HSE06 run on alpha-Al2O3 (space group R-3c), Al-site Sn, net spin moment: 0 μB for charge +1, 1 μB for charge 0 (remark: one charge is never the lowest (negative U)) finished: (+1/0) level relative to the valence band maximum = 5.95 eV, (+1/0) level's depth below the conduction band minimum = 2.16 eV
r2SCAN run on oxygen vacancy (V_O) close to the interface between amorphous La2O3 and amorphous SiO2, 2.4 Å into the amorphous La2O3 from interface 1, total charge 0, reaction: the O vacancy + H2 → 2 H on its cations (remark: one path at one site in one model; a lower spin state wasn't relaxed; not checked against measurements) finished: final-state energy relative to the isolated neutral site and gas-phase H2 = -1.52 eV
HSE06 ΔSCF on r2SCAN+rVV10 geometries run on low-cristobalite SiO2 (101) facet terminated by single silanols at 4.9/nm², C atom (in C3H9O3Si; bonded to 3 H and Si; one of 2 alike) of the adsorbed product of the step O-SiMe3* + O3 → O-SiMe2(OOOMe)* (earlier: SiMe3(NMe2) binds at O-H and loses NMe2 as HNMe2), adsorbate coverage of 0.61 per nm² (remark: not checked against measurements; the product may have lower forms) finished: C 1s core-level shift (CLS) from the C site with 3 H and one Si as nearest neighbors in an isolated DMATMS molecule = 0.21 eV
r2SCAN run on amorphous Ga-Zn oxide (Ga:Zn = 5:1), O atom (bonded to 3 Ga; 3.73 Å from the defect) at interstitial H (charge +1; as a hydroxyl; nearest metals Ga at 2.4 Å, Ga at 2.5 Å, Ga at 2.7 Å, Ga at 3.1 Å and Ga at 3.4 Å) (remark: not checked against measurements; a learned potential made the glass; includes a lasting rearrangement of the glass; without the cell's charged background, about 0.2 eV higher per unit of positive charge; with the core hole its sign may differ) finished: initial-state chemical shift of the O 1s binding energy from its mean in the defect-free film = 0.46 eV, ΔE_B(O 1s, initial state) with respect to the same site in the defect-free cell = 0.81 eV
HSE06 run on MgO, Mg-site Sc paired with Mg-site B, lowest formation energy configuration for each q (remark: the supercell may bias an open shell's anisotropy; not checked against measurements) finished: minimum eigenvalue of the elastic dipole tensor P(q = +1), electron chemical potential at the VBM (positive for a defect that expands the host) = 3.0 eV, middle of the three eigenvalues of the elastic dipole P, charge state q = +1, Fermi level pinned at the VBM, P > 0 for expansion = 3.4 eV, maximum principal elastic dipole, charge +1, E_F − E_VBM = 0 (positive for expansion) = 11.6 eV
r2SCAN run on a-InZnO (In:Zn = 2:1), O atom (bonded to 3 In; 2.71 Å from the defect) at interstitial H (charge -1; as H on metal; nearest metals In at 1.9 Å, In at 2.0 Å, Zn at 2.9 Å, In at 3.1 Å and In at 3.1 Å) (remark: such values missed their lab check; a learned potential made the glass; usually not the lowest form at this charge) finished: ¹⁷O QCC (C_Q) = 3.64 MHz, quadrupole asymmetry parameter η = 0.57
DD-PBE0 on HSE06 geometries run on ZnO, Zn-site Na paired with Zn-site Cu, q = -1, S = 1/2, approximate Cs symmetry finished: net spin magnetization summed over all Cu sites = 0.77 electrons, net spin magnetization summed over all Na sites = 0.00 electrons, net spin magnetization summed over all O sites = 0.22 electrons, net spin magnetization summed over all Zn sites = 0.01 electrons
LAK with a full core hole on r2SCAN geometries run on a-InZnO (In:Zn = 1:2), O atom (neighbours Zn at 1.94 Å (which has 4 O), Zn at 1.97 Å (4 O), Zn at 2.00 Å (4 O), In at 2.19 Å (4 O); 3.15 Å from the defect) at an O vacancy (charge 0; the missing O was bonded to 1 In and 3 Zn; nearest metals Zn at 1.6 Å, In at 1.6 Å, Zn at 2.2 Å, Zn at 2.8 Å and In at 3.3 Å) (remark: such values missed their lab check; a learned potential made the glass; it may ionize in a larger cell) finished: E_onset(with defect) − E_onset(without defect) for the same atom's O K-edge absorption = 0.41 eV, O K-edge absorption centroid shift relative to the same atom without the defect = 0.12 eV